DFT results

- aluminum arsenide (AlAs), Ni-on-Al substitution, neutral defect with 3 unpaired electrons: HSE06 (partly with r2SCAN force constants) + T-matrix and Boltzmann transport (remark: the same calculation in r2SCAN missed its lab check; leaves out scattering by the defect's spin or reorientation) lattice thermal conductivity at 300 K (1e17 defects/cm³) 99.9 W/(m K), lattice thermal conductivity at 300 K (1e18 defects/cm³) 98.1 W/(m K), lattice thermal conductivity at 300 K (1e19 defects/cm³) 84.6 W/(m K), lattice thermal conductivity at 300 K (1e20 defects/cm³) 47.1 W/(m K), lattice thermal conductivity at 300 K (1e21 defects/cm³) 18.2 W/(m K)
- bare Cu(100), intact adsorbed ZrCl4, coverage 0.99 per nm²: r2SCAN on r2SCAN+rVV10 geometries work function with the adsorbate 4.81 eV
- reaction Al(Me-amd)(C2H5)2* → Al(Me-amd)(C2H5)* + C2H5* on Al-terminated NiAl(100), Me-amd: N,N'-dimethylacetamidinate: RPBE//rev-vdW-DF2 (remark: a bond is so stretched that an adsorbate may be little more than its pieces) activation barrier from the adsorbed reactant 0.45 eV
- bare TiN(100), ordered monolayer of the phosphonic acid C11H26NO3P (R-PO(OH)2 → RPO3H* + ½ H2, R = 11-aminoundecyl), 3.2 molecules per nm², 2 per cell: r2SCAN+rVV10 on rev-vdW-DF2 geometries (remark: not checked against measurements) reaction energy per molecule (from the uncoated surface and the gas, negative if favourable) -4.27 eV, work function of the uncoated surface 2.79 eV
- the reaction AlH3(N(CH3)3)* → AlH3* + N(CH3)3* on Mo(110) precovered with 10.7 O per nm², 1.12 nm² cell: rev-vdW-DF2 (remark: this method missed its lab check on clean surfaces' barriers; the layer has a lower arrangement that the search missed; the layer rearranges into a higher form than its reference, and a lower one may exist; only an estimate, as no saddle converged; further bonds break past the saddle) energy of the transition state relative to the gas-phase reactant -1.46 eV
- monoclinic ZrO2 [P21/c], Al on Zr's site next to Cl on O's site, charge -1, spin 1/2, on the O site with 3 Zr at a mean 2.09 Å, about C1 symmetry, nucleus: Zr with 7 O at 2.05 to 2.30 Å, 3.29 Å from the atom with the most spin: DD-PBE0 on HSE06 geometries (remark: hardly checked against measurements for such a metal; much of the isotropic part may be the PAW potential's error; the isotropic part is numerically unsure by about 3 MHz; the orbital term is left out, and may be large; the isotropic part lacks core polarization) isotropic ⁹¹Zr hyperfine coupling a 9.07 MHz
- bare p(2x2) Si(100) slab with buckled Si–Si dimers, band of the bend of CH bonded to two C and Hf (mixed with the C-C stretch of CH bonded to two C and Hf; the 4th highest in wavenumber of 6 such; 2 modes per cell) at the reacting site after the step HfCp(NMe2)3 → Hf(C5H5)(NMe2)2* + NMe2*, supercell cross-section 1.2 nm²: r2SCAN+rVV10 (remark: the product may have lower forms) share of the named motion in the band 48 %
- W–O bond cleavage in WO2(OH)-OWO2OH (a cluster model of WO3) by OH⁻ in aqueous solution, with 2 extra water molecules treated explicitly, 1 mol L⁻¹ etchant, via hydrolysis: LC-ωPBE-D3(BJ)/SMD//B3LYP-D4 (remark: this method missed its lab check; in ωB97M-V/SMD it lies below a neighboring minimum, so is no barrier from that side; includes the metal's uptake of water; the metal may hold too few waters; forms with a further bridge, which can be much lower, were left out) Gibbs energy of the transition state relative to the separated reactants (W-O breaks, 25 °C) -97.7 kJ/mol
- Si–N bond cleavage in the silicon nitride cluster model Si(NH2)2(OH)-N(SiH3)2 by HF with H3PO4 in aqueous solution, associative reaction path, 1 M etchant as a preformed complex, 3 added explicit waters: PBE0-D3(BJ)/SMD//B3LYP-D4 (remark: this method missed its lab check; in ωB97M-V/SMD it lies below a neighboring minimum, so is no barrier from that side) Gibbs energy of the first transition state relative to the separated reactants (Si-O forms, 25 °C) -3.0 kJ/mol
- amorphous InGaZnO4 (bare surface), one impact of a neutral 35 eV Ar atom, impacting along the normal, in-plane distances 0.86 Å from O (2.0 Å below the top) and 1.02 Å from Zn (2.0 Å below the top), at 0 K, when the force on the projectile peaks: RPBE on r2SCAN geometries (remark: not checked against measurements; one trajectory, not a mean; a learned potential made the glass) potential energy (relative to the slab at rest and the projectile far away) 19.78 eV
- short-circuited NiSi2(111)/Al0.67Sc0.33N(0001)/NiSi2(111) capacitor with a wurtzite film and Si-terminated electrodes, 8 cation planes thick, ordered alloy with zigzag chains of the rarer cation, fluorite-type NiSi2 strained to fit the film, abrupt single-domain model, polarized from bottom to top, with one N vacancy in the outermost layer at the top interface, one per 83 Å², neutral cell: LDA on r2SCAN+rVV10 geometries (remark: not checked against measurements; includes a slide or shear of the stack) vacancy formation energy (relative to N2 at 0 K, uncorrected) 3.62 eV
- otherwise Cl-covered Ge(001)-2×1, reaction C2H4(g) → C2H4* (addition to dangling bonds; one C atom bonds to each site) at the two atoms of one dimer (bare Ge and bare Ge), 2.56 nm² cell: HSE06-D3(BJ)//r2SCAN+rVV10 (remark: not checked against measurements) adsorption energy before reaction (negative if bound) -1.11 eV, reaction energy (from the separated reactants to the product) -1.78 eV
- reaction Ir(CH2CHCH2)(CO)3(g) → Ir(s) + 3/2 C2H2(g) + 3 CO(g) + H2(g): rev-vdW-DF2 (remark: this method missed its lab check, putting depositions too far uphill) electronic reaction energy 5.31 eV, reaction free energy with each gas at 1 bar (200 °C) 1.82 eV, reaction free energy with each gas at 1 bar (300 °C) 1.19 eV, reaction free energy with each gas at 1 bar (400 °C) 0.56 eV
- gallium(III) nitride (GaN), pair made of a Sn-on-Ga substitution and an interstitial H atom, overall spin moment 0 μB when the defect charge is +2, 1 μB when it is +1, metastable arrangement when it is +2: DD-r2SCAN (remark: one charge is never the lowest (negative U); the pair isn't bound at some charges; such values missed their lab check) relaxation energy (charge +2, from the geometry of charge +1) 1.46 eV
- Langmuir–Hinshelwood step Al(CH3)(a) + H(a) → Al(a) + CH4(a) on the (111) face of Pt: harmonic transition-state theory on RPBE//rev-vdW-DF2 log10 of the forward rate constant in s⁻¹ (200 °C, per site at unit coverages) -4.7, log10 of the forward rate constant in s⁻¹ (300 °C, per site at unit coverages) -1.7, log10 of the forward rate constant in s⁻¹ (400 °C, per site at unit coverages) 0.4, log10 of the backward rate constant in s⁻¹ (300 °C, per site at unit coverages) 4.0
- fluorinated (-111) facet of m-HfO2 carrying 18.3 F per nm², one impact of a neutral 5 eV Cl atom, normal incidence, aimed 0.1 Å from the highest Hf atom, on a line passing 0.54 Å from an F 1.8 Å above the top and 0.10 Å from an Hf at the top, slab at 0 K: r2SCAN molecular dynamics (remark: not checked against measurements; the total energy wasn't well conserved; the error in the total energy is over a tenth of the energy lost; one trajectory, not a mean) kinetic energy of the reflected Cl 0.36 eV, share of its energy that the reflected Cl keeps 7.1 %
- amorphous In-Zn-O with In:Zn = 1:2, O atom (neighbours Zn at 1.99 Å (which has 5 O), Zn at 2.05 Å (4 O), In at 2.06 Å (4 O), Zn at 2.07 Å (5 O); 2.98 Å from the defect) at an O vacancy holding one H (charge +1; as H on metal; the missing O was bonded to 2 In and 2 Zn; nearest metals Zn at 1.9 Å, In at 2.3 Å, Zn at 2.6 Å, In at 2.7 Å and Zn at 3.1 Å): r2SCAN (remark: not checked against measurements; a learned potential made the glass; without the cell's charged background, about 0.2 eV higher per unit of positive charge; with the core hole its sign may differ) initial-state O 1s binding-energy shift (relative to its element's mean in the defect-free film) 0.14 eV, initial-state O 1s binding-energy shift (relative to the same atom without the defect) 0.31 eV
- hafnium orthosilicate (HfSiO4) [I41/amd, #141], Bi-on-Hf substitution, M_tot = 0 μ_B at q = +1, M_tot = 1 μ_B at q = 0: HISS (remark: such values missed their lab check) relaxation energy (charge +1, from the geometry of charge 0) 1.14 eV, Huang Rhys factor (charge +1, from the geometry of charge 0) 18, effective phonon energy (charge +1, along the +1/0 configuration coordinate) 55 meV, relaxation energy (charge 0, from the geometry of charge +1) 1.26 eV, Huang Rhys factor (charge 0, from the geometry of charge +1) 21, effective phonon energy (charge 0, along the +1/0 configuration coordinate) 54 meV
- V_O + H near the SiO2/Si(001) interface, within non-crystalline SiO2, 0.5 Å from interface no. 1: HISS (remark: one site in one model; one charge is only metastable; the passivant doesn't stay bonded at the defect; its rebonding leaves an atom further out short of a bond; the same calculation in HSE06 missed its lab check) transition level above valence band of Si (+3/+1) -1.43 eV, transition level above valence band of Si (+2/+1) -2.90 eV
- amorphous 3:2:1 indium-gallium-zinc oxide, Ga atom (bonded to 5 O; 3.24 Å from the defect) at interstitial H (charge +1; as a hydroxyl; nearest metals Ga at 2.4 Å, Ga at 2.6 Å, Ga at 2.6 Å, In at 2.6 Å and In at 2.9 Å): r2SCAN (remark: not checked against measurements; a learned potential made the glass; without the cell's charged background, about 0.2 eV higher per unit of positive charge; with the core hole its sign may differ) initial-state Ga 1s binding-energy shift (relative to its element's mean in the defect-free film) 0.17 eV, initial-state Ga 1s binding-energy shift (relative to the same atom without the defect) 0.15 eV
- TS1 for Mo–O cleavage by H3PO4 in the MoO3 cluster model MoO2(OH)-OMoO2OH in aqueous solution, 4 further explicit waters, etchant at 1 mol/L, a path on which the metal first binds the new group; at this point: Mo-O forms: ωB97M-V/SMD//B3LYP-D4 Mo-O Wiberg bond order (bond to the leaving group) 0.85, intrinsic atomic orbital charge on the central Mo 1.95 e, intrinsic atomic orbital charge on the leaving O -0.81 e, Mo-O Wiberg bond order (forming bond) 0.04
- Ti-N bond breaking by aqueous HCl etchant on surface-oxidized Ti nitride (surface cluster model TiF3-NH2), 3 additional explicit water molecules, 1 M preassociated etchant, incoming ligand binds to the metal first: PBE0-D3(BJ)/SMD//B3LYP-D4 (remark: this method missed its lab check; the metal has fewer neighbors than in many solids, so may react far more easily than its film; the metal may hold too few waters; ωB97M-V's barriers on metals are below measured ones) Gibbs energy barrier at 25 °C (largest rise from the reactants or any minimum reached first) 61.4 kJ/mol, log10 of the Eyring rate per bond in s⁻¹ (25 °C, 1 mol/L of preassociated etchant) 2.0
- SiCl2F2(ads) on HfSi(210) (Si-term., b < c < a): RPBE//rev-vdW-DF2 (remark: the same calculation in rev-vdW-DF2 missed its lab check) adsorption energy (negative if bound) 0.16 eV, formation energy (against HF(g), SiH4(g), HCl(g) and H2(g)) -3.53 eV
- reaction Ru(acac)2(CO)2* → Ru(acac)(CO)2* + acac* on Al-terminated RuAl(100) precovered with 22.3 Ru per nm², 1.61 nm² cell, acac: acetylacetonate: optB88-vdW//rev-vdW-DF2 (remark: the same calculation in rev-vdW-DF2 missed its lab check on clean surfaces' barriers; the program warned about an electronic state; the search may have missed a lower arrangement of the layer; DFT didn't follow the whole path) activation barrier from the adsorbed reactant 0.57 eV, energy of the transition state relative to the gas-phase reactant -4.60 eV
- indium diffusing through bulk ruthenium: RPBE (remark: the same calculation in r2SCAN missed its lab check) migration barrier of the pair of substitutional In and a vacancy on Ru sites 2.29 eV
- decomposition Al(CH3CH(CH2)CH3)3(a) → Al(CH3CH(CH2)CH3)2(a) + CH3CH(CH2)CH3(a) on pre-covered Al/Sc-terminated Al3Sc(111), 6.9 Cl nm⁻², cell cross-section 2.03 nm^2: rev-vdW-DF2 (remark: this method missed its lab check on clean surfaces' barriers; the layer rearranges into a higher form than its reference, and a lower one may exist; any barrier to entering the layer is left out) energy of the transition state relative to the gas-phase reactant -0.07 eV
- AlI3 adsorbed on the Al-terminated (001) face of θ-CuAl2 after chlorine preadsorption to 8.2 atoms per nm², cell cross-section 1.46 nm^2: RPBE//rev-vdW-DF2 (remark: the same calculation in rev-vdW-DF2 missed its lab check on clean surfaces; the surface itself rearranges; the layer rearranges into a higher form than its reference, and a lower one may exist) adsorption energy (negative if bound) 0.36 eV
- the aqueous cleavage of the Si-Si bond of SiF3-Si(SiH3)2GeH3 (a cluster model of SiGe) by water, 3 further explicit waters, in pure water, associative path: LC-ωPBE-D3(BJ)/SMD//B3LYP-D4 (remark: this method missed its lab check; the change with temperature is unreliable) log10 of the Eyring rate per bond in s⁻¹ (80 °C, in pure water) -2.1, log10 of the Eyring rate per bond in s⁻¹ (160 °C, in pure water) -0.8
- pre-reactive complex for the protonolysis reaction NiClF + HF → NiF2 + HCl in the gas phase, multiplicity = 3: ωB97M-V//ωB97X-D3(BJ) (remark: not checked against measurements) enthalpy at 298 K relative to the separated reactants -55.2 kJ/mol
- the reaction N2H4* → NH2NH* + H* on Rh(211) precovered with 1.7 (EtCp) per nm², 1.78 nm² cell: rev-vdW-DF2 (remark: this method missed its lab check on clean surfaces' barriers) activation barrier from the adsorbed reactant 0.66 eV, reverse activation barrier from the separately adsorbed products 1.04 eV
- unsupported 6-cation-layer HfO2 (001) slab cleaved from the monoclinic P21/c phase, bare 2×1 supercell of 53 Å² with 1 Ca substituting for Hf and 1 O vacancy, dopants in cation layer 2 from the surface: PBEsol on r2SCAN+rVV10 geometries (remark: the same calculation in r2SCAN+rVV10 missed its lab check; includes a lasting rearrangement of the host; includes a move of the O vacancy to the surface) segregation energy from the film's middle (negative if favorable) -0.871 eV per Ca
- zinc-blende ZnSe [F-43m], interstitial K, with the pure elements as reservoirs: r2SCAN with HSE06 band edges (remark: a lower state may be missing; not checked against measurements) formation energy with Fermi level in mid gap 1.25 eV, most stable charge with Fermi level in mid gap 1 e